Computed values

| Formula | Space group | System | Functional | Remark | Result |
|---|---|---|---|---|---|
| A15 Mo3Pt | Pm-3n | at 10 GPa | LAK | - | DOS within ~0.2 eV of E_F 1.056 states/eV per atom |
| ZrIr | P4/mmm | - | SCAN | - | DOS within ~0.2 eV of E_F 0.779 states/eV per atom; mean Fermi velocity ⟨v_F⟩ 5.397 10⁵ m/s |
| Cs2KTiF6 | Fm-3m | - | DFT (LDA) | doubtful: the average over energy may be far from the value at the Fermi level itself, and can even change the other way | DOS within ~0.2 eV of E_F 0.820 states/eV per atom |
| Rh3IrAl4 | P4/mmm | pressure: 2.5 GPa | LAK | - | DOS within ~0.2 eV of E_F 0.247 states/eV per atom |
| CaMg2AgSi | I4mm | - | DFT (r2SCAN) | - | DOS within ~0.2 eV of E_F 0.391 states/eV per atom |
| Hf3Zr3PdSb2 | P-62m | (0001) plane strained biaxially by +3% | DFT-PBEsol | - | DOS within ~0.2 eV of E_F 0.551 states/eV per atom; elastic strain energy 26.36 meV/atom; average of the two in-plane principal stresses (tension taken as positive) 6.571 GPa |
| Ca2Ni3CuSnSi | P3m1 | - | SOGGA | - | DOS within ~0.2 eV of E_F 0.538 states/eV per atom |
| MnGeS4 | C2/m | - | r2SCAN+rVV10 | - | DOS within ~0.2 eV of E_F 0.117 states/eV per atom; degree of spin polarisation around E_F 11.07 %; G_VRH 26.20 GPa; E_VRH 64.76 GPa; largest atomic spin magnetic moment 3.062 μ_B; ν (Hill average) 0.236 |
| WMnFeAl | F-43m | - | OFR2 | - | DOS within ~0.2 eV of E_F 0.183 states/eV per atom; mean Fermi velocity ⟨v_F⟩ 2.218 10⁵ m/s |
| Mg6CuGa | Amm2 | - | DFT-PBEsol | doubtful: the k-mesh, or the interpolation on it, may be too coarse | DOS within ~0.2 eV of E_F 0.292 states/eV per atom |
| ZrAu2Al | Fm-3m | - | DFT (r2SCAN) | - | DOS within ~0.2 eV of E_F 0.322 states/eV per atom; G_VRH 21.31 GPa; E_VRH 61.04 GPa; elastic tensor component C11 164.9 GPa; elastic tensor component C12 143.2 GPa; elastic tensor component C44 33.38 GPa |
| GdCuSi | P63/mmc | (10-10) plane strained biaxially by -4.5% | DFT-PBEsol | - | DOS within ~0.2 eV of E_F 0.334 states/eV per atom; degree of spin polarisation around E_F 40.19 %; largest atomic spin magnetic moment 6.814 μ_B; elastic strain energy 50.17 meV/atom; average of the two in-plane principal stresses (tension taken as positive) -10.18 GPa |
| platinum ditelluride (PtTe2) | P63mc | - | r2SCAN+D3(BJ) | - | DOS within ~0.2 eV of E_F 0.316 states/eV per atom; E − E_1T 14.87 meV/atom |
| K2TiN2 | P-3m1 | - | GAM | - | DOS within ~0.2 eV of E_F 0.483 states/eV per atom; G_VRH 17.61 GPa; E_VRH 46.33 GPa; elastic tensor component C11 125.3 GPa; elastic tensor component C12 43.05 GPa; elastic tensor component C13 6.19 GPa |
| SbGaSe2Te | R3m | - | r2SCAN+D3(BJ) | doubtful: the average over energy may be far from the value at the Fermi level itself, and can even change the other way | DOS within ~0.2 eV of E_F 0.248 states/eV per atom |
| Li2CaAg2P2 | R-3m | -2.4% biaxial (10-10) strain at constant perpendicular cell length | hybrid DFT (HSE06) | - | DOS within ~0.2 eV of E_F 0.044 states/eV per atom |